At the HSE06 ΔSCF on r²SCAN geometries level, an O atom (of a hydroxyl; neighbours Zn at 1.99 Å (which has 4 O), In at 2.19 Å (4 O); H at 0.968 Å; 0.97 Å from the defect) at interstitial H (charge -1; as a hydroxyl; nearest metals In at 2.6 Å, Zn at 2.6 Å, Ga at 3.0 Å, Ga at 3.0 Å and Ga at 3.1 Å) in amorphous InGaZnO4 of low density (5.24 g/cm³) (remark: a learned potential made the glass; metals trap two of the electrons, and in HSE06 such forms are almost never as stable as charge +1; without the cell's charged background, about 0.2 eV higher per unit of positive charge) shows an O 1s core-level binding energy shift relative to the O average in the defect-free film of 0.66 eV.
According to PBEsol ΔSCF on r²SCAN+rVV10 geometries, an O atom (in a molecule with no bond to the surface; bonded to S; accepting 2 H bonds from O) of intact adsorbed MeSO3H on silanol-terminated SiO2 (α-cristobalite, (101) face) with 4.9 single ≡Si–OH sites per nm² (coverage 0.61 per nm²) (remark: not checked against measurements) has a ΔBE(O 1s) relative to gas-phase MeSO3H (O bonded to S) of -0.54 eV.